Relaxed structures from a DFT study of an O vacancy near the interface of amorphous ZrO2 on amorphous Al2O3

They can include metastable forms and reference structures, such as a clean host or a free molecule. Learned potentials proposed many of the starting structures, and made any amorphous part.

A periodic cell (Al52O157Zr40, charge +2), relaxed in HSE06:
249
Lattice="11 0 0 0 11 0 0 0 23.5601" pbc="T T T"
Al 3.332 7.101 0.047
O 0.757 4.473 0.131
Zr 0.076 6.517 0.12
Zr 1.173 9.433 0.343
Zr 4.657 2.211 0.385
O 9.663 3.063 0.502
O 3.768 5.379 0.539
O 7.187 7.262 0.462
O 2.363 0.124 0.551
Zr 8.169 1.803 0.769
Zr 4.569 9.952 1.002
O 10.157 8.201 1.09
Zr 8.143 8.864 1.099
O 1.694 7.543 1.216
O 4.453 7.715 1.385
O 8.642 10.951 1.446
O 7.5 4.971 1.497
O 0.904 1.88 1.65
O 6.382 9.773 1.741
Zr 5.413 5.715 1.832
O 4.443 1.047 1.972
O 5.072 3.638 1.961
Zr 0.086 3.741 2.145
O 10.343 5.781 2.088
O 0.842 9.779 2.346
O 7.094 1.682 2.598
Zr 2.127 0.516 2.708
O 3.424 9.838 2.656
Zr 10.896 7.89 3.028
O 1.639 4.156 3.207
Zr 3.199 7.872 3.2
O 8.58 8.986 3.172
Zr 8.393 5.317 3.254
O 6.812 6.68 3.331
Zr 7.553 10.829 3.327
O 4.107 6.063 3.379
Zr 5.232 2.384 3.548
O 9.556 3.529 3.523
O 1.558 6.908 3.714
O 3.325 1.559 4.063
O 7.09 4.013 4.228
O 9.495 6.893 4.312
O 1.056 0.679 4.482
O 6.325 9.694 4.521
O 9.047 0.56 4.569
O 4.471 3.888 4.644
Zr 2.68 5.031 4.619
Zr 7.552 7.946 4.845
O 0.213 8.852 4.857
O 6.516 1.574 5.135
Zr 8.456 2.545 5.081
O 3.675 8.385 5.092
Zr 10.645 10.62 5.536
Zr 2.468 1.423 5.894
O 1.985 3.421 5.88
Zr 5.869 4.756 5.923
O 7.442 6.126 5.87
O 9.006 9.002 5.971
O 1.423 5.996 6.084
Zr 4.897 9.532 6.119
O 4.282 0.492 6.238
Zr 10.571 7.277 6.228
O 10.134 2.393 6.308
O 10.002 5.288 6.36
O 4.038 5.849 6.378
O 7.536 3.483 6.712
O 6.59 8.507 6.676
O 1.387 10.944 6.848
O 4.846 3.249 7.112
Zr 0.549 4.198 7.12
Zr 6.006 1.564 7.235
O 8 0.889 7.476
Zr 2.793 6.925 7.478
O 1.014 8.174 7.459
Zr 7.949 9.799 7.599
O 10.072 10.528 7.621
Zr 8.349 5.289 7.698
O 9.335 7.244 7.921
O 3.747 8.81 7.87
O 5.881 10.551 7.929
O 6.294 5.304 8.011
Zr 9.897 1.69 8.248
O 0.992 2.464 8.173
O 9.829 3.921 8.507
O 1.433 5.611 8.515
Zr 0.9 9.883 8.567
O 3.505 0.991 8.809
Zr 4.944 4.166 8.928
O 6.019 2.402 9.197
O 3.962 6.082 9.332
Zr 4.301 10.194 9.337
O 8.145 9.271 9.514
O 0.144 0.614 9.656
O 3.052 3.731 9.701
O 8.425 5.644 9.747
Zr 2.077 1.916 9.86
Zr 9.372 7.469 10.016
O 9.088 2.109 10.067
O 0.024 8.719 10.086
O 2.324 10.115 10.133
Zr 1.96 5.417 10.427
O 5.732 0.088 10.612
Zr 9.548 4.08 10.647
O 5.222 8.726 10.624
O 0.764 3.777 10.725
O 2.459 7.544 10.682
O 5.512 4.156 11.013
Zr 5.54 1.992 11.149
O 10.63 6.102 11.123
Zr 4.476 6.946 11.068
Zr 7.117 9.718 11.277
Zr 10.117 0.879 11.518
O 3.629 1.728 11.458
O 8.368 7.988 11.661
Zr 1.367 8.978 11.7
O 1.207 1.47 11.827
O 8.11 0.386 11.946
O 8.202 4.402 12.154
O 3.201 5.765 12.205
O 6.197 6.55 12.176
O 10.102 2.752 12.275
Al 6.51 4.81 12.277
Al 0.805 3.216 12.442
O 10.799 10.09 12.375
Al 2.681 1.278 12.93
Al 10.725 6.277 12.932
O 6.379 2.16 12.968
O 1.079 7.439 13.109
Al 7.503 7.388 13.153
O 6.846 9.146 13.197
O 0.583 4.787 13.288
O 2.083 10.431 13.313
Al 8.035 1.395 13.548
O 2.163 2.93 13.577
O 9.043 6.324 13.667
O 4.167 0.665 13.831
O 9.758 0.789 13.842
Al 2.736 6.554 13.794
O 6.59 4.676 14.039
O 3.584 8.204 13.952
Al 0.237 10.696 14.097
Al 8.363 4.579 14.165
Al 3.528 10.016 14.413
Al 5.537 1.548 14.468
O 8.593 2.85 14.487
O 4.364 5.921 14.634
O 6.965 0.496 14.715
Al 1.485 4.067 14.893
O 6.755 7.338 14.904
Al 6.805 9.735 14.871
O 0.814 1.181 15.064
Al 10.168 2.132 15.113
Al 4.891 7.577 15.149
Al 5.381 4.681 15.304
O 1.954 5.8 15.26
O 5.116 9.501 15.408
O 10.764 9.638 15.409
O 5.163 2.91 15.527
O 10.791 3.81 15.529
O 8.183 9.188 15.824
O 2.943 10.707 15.931
O 8.396 5.222 15.972
Al 8.178 7.314 16.094
Al 2.142 1.287 16.236
O 2.342 3.141 16.187
O 9.956 7.078 16.369
O 9.579 1.198 16.492
Al 10.198 5.178 16.626
Al 9.286 10.402 16.562
Al 0.033 8.446 16.691
O 4.339 7.412 16.825
Al 2.201 6.216 17.001
O 5.191 0.779 17.137
O 5.836 4.91 17.057
Al 4.317 10.282 17.125
Al 5.451 2.438 17.273
O 1.609 7.9 17.326
O 7.196 2.836 17.52
Al 7.616 4.64 17.509
O 0.668 5.488 17.549
Al 8.451 1.638 17.744
O 7.356 7.173 17.686
O 10.322 9.68 17.821
O 7.985 10.954 17.819
O 2.452 1.496 17.937
Al 2.514 3.342 17.968
Al 5.616 7.648 17.992
O 9.533 4.338 18.097
O 3.169 5.163 18.053
O 5.566 9.39 18.177
O 2.993 10.041 18.386
O 4.376 3.148 18.566
Al 4.877 4.983 18.619
Al 2.14 8.63 18.862
Al 6.943 10.161 18.948
O 1.147 3.52 19.131
Al 0.124 5.023 19.231
O 9.091 2.03 19.305
O 7.592 5.097 19.252
O 5.309 6.587 19.348
Al 2.669 0.466 19.446
Al 10.689 10.352 19.419
Al 8.011 6.916 19.464
O 9.745 6.792 19.661
O 0.849 0.599 19.754
Al 8.791 3.807 19.763
O 7.676 8.779 19.752
O 0.677 8.953 19.816
O 1.127 6.203 20.167
O 3.045 7.894 20.157
O 6.691 0.393 20.266
Al 0.992 2.28 20.378
O 5.329 4.413 20.419
O 2.744 1.968 20.454
Al 3.966 3.187 20.557
Al 0.016 7.519 20.587
O 9.435 10.755 20.559
Al 8.251 1.254 20.707
O 10.243 4.185 20.724
O 3.752 10.598 20.748
O 7.82 3.014 21.048
Al 2.698 6.281 20.986
Al 5.71 6.052 21.149
O 7.286 6.896 21.215
O 2.985 4.499 21.326
Al 5.272 0.251 21.424
Al 3.975 8.845 21.366
Al 7.262 8.636 21.47
O 5.052 2.205 21.586
O 5.673 9.328 21.702
Al 6.362 3.442 21.824
O 4.328 6.926 21.918
O 0.46 2.379 22.089
O 0.078 8.034 22.292
Al 9.544 10.606 22.307
O 8.482 0.989 22.479
Al 10.365 3.82 22.534
O 6.347 5.044 22.587
O 1.974 6.317 22.646
O 8.426 9.279 22.635
O 9.448 5.473 22.915
O 3.152 8.899 23.038
Al 2.513 4.515 23.093
O 0.084 10.915 23.06
O 5.127 0.33 23.201
O 2.783 2.747 23.429
Al 7.761 5.722 23.407
Al 1.291 1.498 23.466
O 6.591 2.67 23.481

A periodic cell (Al52O157Zr40, charge +1, net moment 1 μB), relaxed in HSE06:
249
Lattice="11 0 0 0 11 0 0 0 23.5601" pbc="T T T"
Al 3.341 7.104 0.039
O 0.762 4.478 0.132
Zr 0.085 6.524 0.126
Zr 4.66 2.22 0.395
Zr 1.179 9.441 0.35
O 2.362 0.137 0.543
O 9.663 3.069 0.501
O 3.775 5.381 0.532
O 7.206 7.261 0.465
Zr 8.169 1.81 0.773
Zr 4.577 9.956 0.989
O 10.168 8.21 1.087
Zr 8.149 8.867 1.097
O 1.712 7.547 1.209
O 4.465 7.715 1.373
O 8.647 10.957 1.438
O 7.503 4.966 1.515
O 0.906 1.892 1.652
O 6.388 9.773 1.733
Zr 5.412 5.718 1.845
O 4.446 1.051 1.974
O 5.07 3.641 1.967
O 10.348 5.793 2.089
Zr 0.081 3.756 2.158
O 0.84 9.785 2.346
O 7.089 1.684 2.594
O 3.41 9.841 2.614
Zr 2.128 0.526 2.711
Zr 10.882 7.896 3.037
O 1.63 4.175 3.211
Zr 3.188 7.875 3.171
O 8.587 8.987 3.165
Zr 8.373 5.318 3.29
O 6.8 6.691 3.323
Zr 7.553 10.833 3.327
O 4.095 6.064 3.372
O 9.547 3.533 3.53
Zr 5.229 2.39 3.565
O 1.547 6.92 3.716
O 3.324 1.558 4.067
O 7.068 4.009 4.231
O 9.49 6.895 4.313
O 1.052 0.68 4.478
O 6.338 9.707 4.521
O 9.042 0.561 4.561
Zr 2.673 5.048 4.64
O 4.459 3.894 4.656
Zr 7.548 7.956 4.853
O 0.205 8.85 4.863
O 3.702 8.441 5.013
O 6.505 1.577 5.134
Zr 8.443 2.54 5.094
Zr 10.64 10.619 5.54
O 7.441 6.12 5.842
Zr 2.455 1.415 5.907
O 1.985 3.416 5.862
Zr 5.841 4.775 5.942
O 8.996 9.009 5.968
O 1.407 5.987 6.088
Zr 4.884 9.531 6.121
O 4.274 0.499 6.24
Zr 10.583 7.25 6.229
O 10.127 2.373 6.299
O 9.987 5.264 6.334
O 4.013 5.88 6.376
O 7.524 3.484 6.713
O 6.582 8.507 6.671
O 1.383 10.922 6.838
O 4.847 3.279 7.143
Zr 0.539 4.173 7.106
Zr 5.99 1.582 7.255
O 7.993 0.9 7.463
O 1.014 8.148 7.464
Zr 2.765 6.893 7.572
Zr 7.942 9.813 7.591
O 10.065 10.532 7.612
Zr 8.351 5.277 7.689
O 3.74 8.807 7.845
O 9.344 7.217 7.909
O 5.885 10.561 7.925
O 6.293 5.331 7.996
O 1.006 2.431 8.144
Zr 9.9 1.68 8.25
O 9.824 3.899 8.497
O 1.386 5.521 8.49
Zr 0.884 9.858 8.575
O 3.545 1.004 8.804
Zr 4.969 4.206 8.975
O 6.035 2.4 9.204
O 3.92 6.071 9.334
Zr 4.314 10.186 9.325
O 8.187 9.291 9.496
O 0.152 0.609 9.648
O 3.076 3.7 9.685
O 8.415 5.62 9.73
Zr 2.094 1.901 9.849
Zr 9.37 7.455 10.012
O 9.09 2.094 10.061
O 10.988 8.733 10.068
O 2.331 10.115 10.091
Zr 2 5.396 10.407
O 2.285 7.465 10.436
O 5.385 8.685 10.417
Zr 9.543 4.07 10.645
O 5.704 0.066 10.651
O 0.756 3.769 10.719
O 5.525 4.11 11.032
O 10.58 6.093 11.135
Zr 4.382 7.111 11.102
Zr 5.541 1.981 11.15
Zr 7.13 9.703 11.242
Zr 10.139 0.85 11.509
O 3.626 1.729 11.464
O 8.344 7.97 11.647
Zr 1.424 8.922 11.67
O 1.213 1.467 11.824
O 8.133 0.368 11.939
O 8.188 4.423 12.158
O 3.144 5.817 12.212
O 6.135 6.573 12.205
O 10.092 2.732 12.267
Al 6.486 4.849 12.269
Al 0.794 3.21 12.433
O 10.861 10.083 12.36
Al 2.683 1.27 12.932
Al 10.704 6.272 12.93
O 6.408 2.141 12.958
O 1.071 7.426 13.097
Al 7.467 7.392 13.143
O 6.825 9.15 13.182
O 0.537 4.769 13.304
O 2.096 10.447 13.351
Al 8.058 1.377 13.535
O 2.154 2.93 13.577
O 9.02 6.338 13.68
O 4.187 0.667 13.828
O 9.775 0.768 13.846
Al 2.72 6.572 13.81
O 6.573 4.658 14.037
Al 8.35 4.571 14.144
O 3.54 8.204 14.093
Al 0.272 10.684 14.085
Al 5.565 1.548 14.437
Al 3.534 10.025 14.439
O 8.605 2.843 14.477
O 6.979 0.489 14.721
O 4.353 5.902 14.661
Al 1.474 4.068 14.888
O 6.739 7.348 14.912
Al 6.807 9.723 14.864
O 0.82 1.181 15.078
Al 10.175 2.122 15.11
Al 4.878 7.562 15.186
Al 5.372 4.655 15.308
O 1.933 5.802 15.264
O 5.132 9.514 15.447
O 10.781 9.635 15.408
O 5.177 2.869 15.549
O 10.796 3.794 15.555
O 8.195 9.181 15.813
O 8.395 5.216 15.97
O 2.988 10.758 15.953
Al 8.182 7.304 16.077
Al 2.148 1.311 16.241
O 2.353 3.16 16.189
O 9.959 7.072 16.37
O 9.584 1.194 16.493
Al 10.202 5.173 16.625
Al 9.296 10.398 16.55
Al 0.036 8.442 16.687
O 4.335 7.39 16.859
Al 2.203 6.217 17.001
O 5.833 4.894 17.062
Al 4.335 10.292 17.152
O 5.228 0.766 17.307
Al 5.465 2.432 17.304
O 1.611 7.9 17.329
O 7.21 2.84 17.533
Al 7.618 4.646 17.51
O 0.67 5.49 17.555
Al 8.46 1.633 17.746
O 7.362 7.163 17.681
O 10.328 9.678 17.818
O 7.997 10.949 17.817
O 2.447 1.515 17.944
Al 2.51 3.357 17.972
Al 5.625 7.638 18.003
O 9.537 4.346 18.104
O 3.165 5.169 18.065
O 5.561 9.37 18.2
O 2.986 10.046 18.388
O 4.373 3.159 18.581
Al 4.875 4.985 18.624
Al 2.141 8.631 18.862
Al 6.933 10.175 18.938
O 1.144 3.527 19.14
Al 0.12 5.031 19.234
O 9.102 2.029 19.306
O 7.595 5.101 19.254
Al 2.675 0.474 19.443
O 5.314 6.581 19.357
Al 10.691 10.353 19.416
Al 8.018 6.923 19.46
O 9.751 6.796 19.662
O 7.682 8.792 19.74
O 0.852 0.6 19.754
Al 8.792 3.808 19.762
O 0.68 8.955 19.818
O 1.13 6.207 20.169
O 3.049 7.897 20.156
O 6.7 0.394 20.272
Al 0.994 2.28 20.38
O 5.336 4.416 20.432
O 2.745 1.969 20.462
Al 3.969 3.189 20.557
Al 0.02 7.523 20.591
O 9.444 10.759 20.563
Al 8.258 1.255 20.708
O 10.239 4.193 20.73
O 3.76 10.603 20.745
O 7.817 3.012 21.041
Al 2.704 6.283 20.983
Al 5.723 6.056 21.154
O 7.29 6.911 21.203
O 2.987 4.502 21.324
Al 5.277 0.261 21.424
Al 3.981 8.851 21.362
Al 7.268 8.649 21.458
O 5.056 2.207 21.583
O 5.678 9.334 21.705
Al 6.365 3.447 21.823
O 4.335 6.929 21.916
O 0.461 2.385 22.09
O 0.082 8.037 22.294
Al 9.546 10.612 22.311
O 8.487 0.998 22.479
Al 10.369 3.827 22.539
O 6.37 5.051 22.586
O 1.98 6.321 22.642
O 8.428 9.286 22.631
O 9.456 5.477 22.922
O 3.159 8.906 23.032
Al 2.516 4.52 23.092
O 0.085 10.919 23.062
O 5.135 0.341 23.199
O 2.787 2.754 23.429
Al 7.774 5.712 23.434
Al 1.293 1.509 23.47
O 6.593 2.677 23.48

A periodic cell (Al52O157Zr40), relaxed in HSE06:
249
Lattice="11 0 0 0 11 0 0 0 23.5601" pbc="T T T"
Al 3.287 7.125 0.076
O 0.707 4.499 0.155
Zr 0.028 6.545 0.169
Zr 4.617 2.232 0.431
Zr 1.108 9.457 0.391
O 9.606 3.074 0.52
O 3.738 5.4 0.547
O 7.134 7.246 0.488
O 2.292 0.144 0.586
Zr 8.117 1.794 0.807
Zr 4.478 9.971 1.034
O 10.107 8.265 1.067
Zr 8.06 8.884 1.052
O 1.671 7.553 1.248
O 4.381 7.748 1.418
O 8.566 10.941 1.419
O 7.422 4.976 1.597
O 0.852 1.936 1.685
O 6.314 9.78 1.718
Zr 5.335 5.752 1.897
O 4.36 1.051 1.995
O 4.99 3.646 2.008
O 10.228 5.84 2.114
Zr 10.999 3.805 2.176
O 0.756 9.799 2.385
O 6.972 1.629 2.603
O 3.32 9.851 2.678
Zr 2.066 0.57 2.77
O 1.589 4.304 3.117
Zr 10.667 8.03 3.078
O 8.501 8.938 3.11
Zr 2.996 7.904 3.221
Zr 8.279 5.336 3.401
O 3.94 6.109 3.368
O 6.665 6.693 3.37
Zr 7.428 10.773 3.359
Zr 5.164 2.373 3.605
O 9.475 3.578 3.568
O 1.291 7.055 3.862
O 3.275 1.578 4.111
O 6.954 3.941 4.223
O 9.005 0.665 4.283
O 9.402 6.947 4.392
O 0.973 0.705 4.482
O 6.127 9.627 4.471
Zr 2.665 4.988 4.623
O 4.411 3.902 4.698
Zr 7.477 7.956 4.879
Zr 8.34 2.488 5.031
O 10.953 8.94 4.964
O 3.504 8.402 5.096
O 6.429 1.528 5.195
Zr 10.412 10.792 5.562
O 1.835 3.404 5.681
O 7.517 6.002 5.722
O 8.58 9.522 5.731
Zr 2.316 1.402 5.974
Zr 5.841 4.747 5.983
Zr 10.874 7.162 6.119
Zr 4.787 9.47 6.129
O 1.588 5.941 6.152
O 4.134 0.428 6.293
O 10.025 1.939 6.278
O 10.2 5.177 6.306
O 4.149 5.899 6.418
O 6.495 8.35 6.647
O 7.73 3.489 6.694
O 1.278 10.873 6.81
O 4.883 3.284 7.2
Zr 0.741 4.144 7.227
Zr 5.753 1.441 7.418
Zr 8.503 5.247 7.543
O 1.118 8.107 7.46
O 7.798 0.827 7.628
Zr 2.891 6.899 7.637
Zr 7.813 9.727 7.585
O 9.934 10.464 7.629
O 9.421 7.278 7.687
O 1.542 2.338 7.927
O 3.775 8.743 7.922
O 5.822 10.389 7.915
O 6.429 5.304 7.97
Zr 9.596 1.608 8.256
O 10.017 3.739 8.429
O 1.523 5.497 8.538
Zr 0.771 9.868 8.502
O 3.945 1.022 8.875
Zr 5.11 4.244 9.032
O 6.154 2.42 9.218
O 4.047 6.069 9.384
O 0.05 0.733 9.541
O 8.306 9.231 9.483
Zr 4.318 10.057 9.489
O 8.601 5.58 9.573
Zr 2.273 1.807 9.783
O 3.216 3.663 9.753
Zr 9.455 7.443 9.934
O 2.245 10.347 9.894
O 0.042 8.711 10.048
O 8.976 2.168 10.114
O 5.67 8.565 10.271
O 2.342 7.451 10.383
Zr 2.144 5.352 10.468
Zr 9.614 4.062 10.624
O 0.836 3.76 10.659
O 5.804 10.979 10.697
Zr 5.626 1.916 11.114
O 5.616 4.065 11.058
O 10.632 6.085 11.11
Zr 4.435 7.256 11.095
Zr 7.266 9.643 11.214
Zr 10.212 0.862 11.473
O 3.714 1.651 11.46
O 8.447 7.886 11.61
Zr 1.56 8.944 11.593
O 1.305 1.464 11.748
O 8.232 0.341 11.923
O 8.255 4.468 12.135
O 3.232 5.863 12.213
O 6.181 6.582 12.22
O 10.186 2.738 12.253
Al 6.537 4.86 12.273
O 10.96 10.134 12.311
Al 0.889 3.196 12.376
Al 2.744 1.242 12.912
O 6.479 2.111 12.934
Al 10.78 6.285 12.885
O 1.141 7.453 13.047
Al 7.553 7.365 13.126
O 0.657 4.782 13.244
O 6.96 9.122 13.172
O 2.138 10.474 13.379
Al 8.118 1.35 13.512
O 2.21 2.903 13.559
O 9.106 6.327 13.691
O 4.249 0.663 13.83
Al 2.757 6.587 13.802
O 9.823 0.762 13.852
O 6.629 4.64 14.037
Al 8.412 4.569 14.129
O 3.588 8.199 14.093
Al 0.323 10.685 14.064
Al 5.631 1.544 14.409
O 8.654 2.838 14.445
Al 3.591 10.028 14.427
O 7.035 0.474 14.713
O 4.394 5.885 14.665
Al 6.859 9.704 14.846
Al 1.516 4.077 14.855
O 6.786 7.341 14.911
O 0.85 1.19 15.087
Al 10.217 2.124 15.095
Al 4.921 7.549 15.178
Al 5.415 4.637 15.299
O 1.962 5.818 15.255
O 5.184 9.509 15.433
O 10.813 9.644 15.399
O 5.226 2.844 15.547
O 10.826 3.822 15.513
O 8.228 9.185 15.834
O 8.424 5.213 15.972
O 3.047 10.778 15.95
Al 8.204 7.313 16.089
Al 2.183 1.323 16.229
O 2.381 3.175 16.179
O 9.976 7.083 16.389
O 9.614 1.221 16.497
Al 9.321 10.422 16.545
Al 10.226 5.18 16.618
Al 0.051 8.458 16.686
O 4.338 7.385 16.844
Al 2.231 6.232 16.994
O 5.844 4.889 17.061
Al 4.344 10.305 17.168
Al 5.486 2.43 17.316
O 1.618 7.909 17.341
O 5.262 0.759 17.398
O 7.232 2.85 17.532
Al 7.631 4.657 17.508
O 0.695 5.493 17.549
Al 8.488 1.654 17.749
O 7.358 7.157 17.678
O 10.351 9.704 17.816
O 8.015 10.973 17.816
O 2.453 1.529 17.939
Al 2.514 3.371 17.969
Al 5.618 7.634 17.998
O 9.56 4.364 18.115
O 3.173 5.173 18.067
O 5.551 9.363 18.195
O 2.974 10.059 18.393
O 4.383 3.165 18.583
Al 4.881 4.984 18.627
Al 2.126 8.646 18.878
Al 6.907 10.217 18.912
O 1.144 3.535 19.146
Al 0.123 5.037 19.229
O 9.097 2.051 19.323
O 7.592 5.106 19.25
Al 2.663 0.492 19.445
O 5.297 6.585 19.353
Al 10.679 10.369 19.427
Al 8.001 6.939 19.457
O 9.731 6.82 19.671
O 7.668 8.827 19.708
O 0.841 0.621 19.757
Al 8.787 3.827 19.777
O 0.663 8.969 19.837
O 1.115 6.22 20.175
O 3.027 7.911 20.174
O 6.677 0.409 20.278
Al 0.98 2.297 20.399
O 5.314 4.432 20.448
O 2.731 1.989 20.466
Al 3.952 3.209 20.578
Al 0.001 7.532 20.606
O 9.432 10.786 20.574
Al 8.234 1.273 20.715
O 10.23 4.212 20.746
O 3.727 10.62 20.756
Al 2.68 6.298 21.012
O 7.8 3.03 21.052
Al 5.699 6.073 21.172
O 7.247 6.945 21.171
Al 5.247 0.274 21.442
O 2.961 4.514 21.352
Al 7.231 8.679 21.412
Al 3.946 8.869 21.385
O 5.038 2.219 21.598
O 5.645 9.354 21.695
Al 6.347 3.455 21.845
O 4.305 6.943 21.936
O 0.432 2.398 22.11
O 0.046 8.037 22.311
Al 9.502 10.628 22.323
O 8.439 1.011 22.491
Al 10.327 3.841 22.561
O 6.366 5.062 22.591
O 8.383 9.292 22.599
O 1.937 6.335 22.666
O 9.402 5.482 22.957
Al 2.473 4.537 23.121
O 3.107 8.924 23.05
O 0.032 10.934 23.088
O 5.061 0.344 23.22
Al 1.248 1.532 23.511
O 6.554 2.688 23.508
O 2.747 2.768 23.453
Al 7.732 5.684 23.523

A periodic cell (Al52O157Zr40, charge -1, net moment 1 μB), relaxed in HSE06:
249
Lattice="11 0 0 0 11 0 0 0 23.5601" pbc="T T T"
O 0.718 4.493 0.128
Al 3.285 7.129 0.08
Zr 0.052 6.552 0.159
Zr 4.63 2.221 0.44
O 7.023 7.233 0.409
Zr 1.12 9.457 0.407
O 9.618 3.062 0.506
O 3.745 5.408 0.543
O 2.31 0.152 0.586
Zr 8.138 1.769 0.815
O 10.183 8.32 1.018
Zr 4.503 9.954 1.042
Zr 8.072 8.747 1.14
O 1.716 7.543 1.222
O 4.384 7.756 1.416
O 8.557 10.919 1.437
O 7.415 4.998 1.54
O 0.856 1.927 1.672
O 6.32 9.752 1.738
Zr 5.349 5.793 1.893
O 4.412 1.051 2.006
O 4.997 3.66 1.992
O 10.287 5.822 2.095
Zr 0.011 3.797 2.161
O 0.786 9.801 2.387
O 7.019 1.685 2.629
O 3.336 9.86 2.68
Zr 2.063 0.563 2.767
O 1.614 4.281 3.1
Zr 10.57 8.015 3.066
Zr 2.946 7.92 3.218
O 8.543 9.033 3.198
Zr 8.347 5.412 3.282
Zr 7.421 10.789 3.325
O 3.927 6.144 3.364
O 6.682 6.745 3.352
O 9.487 3.59 3.534
Zr 5.165 2.415 3.603
O 1.268 7.036 3.87
O 3.27 1.596 4.101
O 6.972 4.025 4.209
O 8.954 0.677 4.357
O 9.394 6.946 4.434
O 0.958 0.718 4.475
O 6.141 9.675 4.504
Zr 2.65 5.014 4.598
O 4.407 3.941 4.692
Zr 7.47 7.976 4.908
Zr 8.331 2.551 5.006
O 10.967 8.952 4.973
O 3.488 8.431 5.094
O 6.384 1.63 5.228
Zr 10.403 10.788 5.562
O 1.826 3.425 5.672
O 7.471 6.083 5.811
O 8.612 9.473 5.799
Zr 2.3 1.427 5.956
Zr 5.857 4.766 5.978
Zr 10.889 7.18 6.108
Zr 4.77 9.495 6.129
O 1.593 5.953 6.159
O 4.117 0.456 6.298
O 10.037 2.001 6.283
O 10.194 5.195 6.309
O 4.164 5.931 6.437
O 7.723 3.536 6.682
O 6.469 8.399 6.672
O 1.273 10.895 6.81
O 4.86 3.312 7.205
Zr 0.728 4.159 7.215
Zr 5.744 1.475 7.392
O 1.122 8.127 7.464
O 7.795 0.858 7.609
Zr 8.494 5.288 7.554
Zr 2.896 6.91 7.637
Zr 7.796 9.763 7.601
O 9.934 10.502 7.644
O 9.448 7.275 7.727
O 1.543 2.361 7.927
O 3.768 8.765 7.932
O 5.805 10.434 7.929
O 6.428 5.305 8.009
Zr 9.598 1.634 8.236
O 10.014 3.764 8.444
O 1.52 5.505 8.54
Zr 0.772 9.885 8.496
O 3.929 1.043 8.895
Zr 5.096 4.257 9.029
O 6.143 2.434 9.214
O 4.034 6.083 9.391
O 0.063 0.764 9.541
O 8.3 9.245 9.491
Zr 4.313 10.078 9.489
O 8.591 5.594 9.597
Zr 2.255 1.822 9.783
O 3.2 3.676 9.778
Zr 9.461 7.454 9.932
O 2.239 10.352 9.902
O 0.039 8.732 10.049
O 8.97 2.175 10.11
O 5.662 8.575 10.276
O 2.331 7.459 10.399
Zr 2.126 5.361 10.468
Zr 9.608 4.066 10.616
O 0.82 3.764 10.666
O 5.798 10.988 10.713
Zr 5.605 1.929 11.103
O 5.606 4.074 11.062
O 10.642 6.096 11.111
Zr 4.422 7.267 11.098
Zr 7.258 9.646 11.218
Zr 10.207 0.868 11.461
O 3.7 1.655 11.472
O 8.445 7.895 11.615
Zr 1.554 8.956 11.591
O 1.291 1.467 11.759
O 8.232 0.34 11.923
O 8.25 4.474 12.14
O 3.226 5.869 12.219
O 6.174 6.593 12.223
O 10.171 2.737 12.255
Al 6.532 4.872 12.266
O 10.947 10.137 12.313
Al 0.873 3.198 12.379
Al 2.731 1.243 12.916
O 6.467 2.103 12.928
Al 10.777 6.29 12.886
Al 7.55 7.369 13.125
O 1.135 7.458 13.061
O 0.642 4.781 13.25
O 6.953 9.124 13.179
O 2.128 10.472 13.375
Al 8.109 1.351 13.504
O 2.196 2.904 13.562
O 9.103 6.331 13.694
O 4.23 0.666 13.847
Al 2.748 6.59 13.804
O 9.81 0.758 13.86
O 6.626 4.648 14.03
Al 8.408 4.567 14.115
O 3.582 8.197 14.103
Al 0.309 10.682 14.061
Al 5.622 1.541 14.408
O 8.643 2.837 14.446
Al 3.578 10.023 14.425
O 7.03 0.475 14.711
O 4.389 5.89 14.676
Al 6.857 9.708 14.849
Al 1.509 4.064 14.856
O 6.784 7.336 14.915
O 0.841 1.18 15.088
Al 10.204 2.115 15.097
Al 4.921 7.552 15.183
Al 5.418 4.645 15.295
O 1.956 5.804 15.255
O 5.182 9.508 15.433
O 10.807 9.638 15.4
O 5.227 2.857 15.531
O 10.821 3.808 15.513
O 8.225 9.179 15.834
O 8.419 5.205 15.971
O 3.022 10.743 15.951
Al 8.203 7.303 16.09
Al 2.178 1.299 16.229
O 2.374 3.156 16.178
O 9.976 7.073 16.385
O 9.599 1.208 16.499
Al 9.321 10.41 16.549
Al 10.215 5.162 16.614
Al 0.05 8.449 16.684
O 4.362 7.402 16.853
Al 2.206 6.209 16.994
O 5.853 4.88 17.058
Al 4.356 10.282 17.152
O 5.239 0.76 17.316
Al 5.478 2.425 17.293
O 1.62 7.892 17.329
O 7.225 2.827 17.538
Al 7.636 4.63 17.508
O 0.678 5.475 17.548
O 7.373 7.157 17.688
Al 8.48 1.629 17.761
O 10.351 9.692 17.818
O 8.019 10.945 17.835
O 2.44 1.506 17.938
Al 2.514 3.348 17.967
Al 5.638 7.637 18.008
O 9.549 4.323 18.099
O 3.169 5.163 18.054
O 5.578 9.369 18.206
O 2.993 10.04 18.387
O 4.372 3.149 18.555
Al 4.877 4.973 18.615
Al 2.142 8.629 18.864
Al 6.946 10.172 18.957
O 1.14 3.518 19.14
Al 0.117 5.025 19.232
O 7.603 5.083 19.249
O 9.113 2.016 19.328
O 5.31 6.572 19.347
Al 2.671 0.471 19.443
Al 10.684 10.346 19.44
Al 8.015 6.909 19.467
O 9.753 6.775 19.645
O 0.848 0.596 19.763
Al 8.791 3.795 19.773
O 7.689 8.782 19.755
O 0.673 8.942 19.814
O 1.136 6.199 20.156
O 3.04 7.897 20.161
O 6.695 0.391 20.283
Al 0.986 2.278 20.395
O 5.314 4.407 20.408
O 2.738 1.976 20.453
Al 3.958 3.193 20.574
Al 0.015 7.504 20.585
O 9.44 10.74 20.599
Al 8.259 1.235 20.732
O 10.229 4.203 20.739
O 3.739 10.607 20.748
O 7.815 2.996 21.049
Al 2.696 6.286 21.006
Al 5.699 6.037 21.156
O 7.265 6.89 21.183
O 2.975 4.501 21.347
Al 5.26 0.249 21.444
Al 3.956 8.852 21.381
Al 7.24 8.622 21.473
O 5.046 2.197 21.583
O 5.657 9.334 21.676
Al 6.361 3.407 21.844
O 4.315 6.925 21.917
O 0.441 2.39 22.099
O 0.044 8.009 22.273
Al 9.492 10.567 22.363
O 8.448 0.971 22.501
Al 10.336 3.84 22.559
O 6.352 5.014 22.558
O 1.948 6.329 22.649
O 8.386 9.231 22.654
O 9.403 5.488 22.953
O 3.123 8.919 23.035
Al 2.489 4.534 23.118
O 0.041 10.922 23.083
O 5.069 0.327 23.217
O 2.761 2.764 23.448
Al 1.256 1.523 23.503
O 6.567 2.651 23.504
Al 7.709 5.695 23.462
